With PBEsol, we obtain for randomly placed Ta atoms on Al sites in Al (space group Fm-3m) (2.9 per 100 lattice sites) a crystal density of 3.23 g/cm^3 and a volume change relative to the perfect crystal with the same number of lattice sites (uncertainty at least 0.5 percentage points) of -0.2 %.